Simulation summary

amorphous InGaZnO4 (cooled at 270 K/ps), O atom (bonded to 1 In and 3 Zn; 3.37 Å from the defect) at interstitial H (charge -1; as H on metal; nearest metals Zn at 1.7 Å, In at 1.8 Å, Ga at 2.5 Å, Zn at 3.3 Å and Zn at 3.3 Å) by DFT (r2SCAN) (remark: such values missed their lab check; a learned potential made the glass; usually not the lowest form at this charge) -> quadrupole coupling C_Q of ¹⁷O 2.46 MHz, field-gradient asymmetry η 0.81
BuSH adsorbed on dried amorphous SiO2, with strained, exposed Si and 1.4 free OH per nm², coverage 0.69 per nm², intact by HSE06-D3//r2SCAN+rVV10 (remark: the same calculation in r2SCAN+rVV10 missed its lab check; one small patch, and a learned potential made the glass; the surface is metastable, as it has a lower form) -> adsorption energy (negative if bound) -1.27 eV